DFT results

## Al₂AgPt₂Zr₃Mg in No. 38
HSE06 hybrid DFT results
atomic volume: 18.4 Å3/atom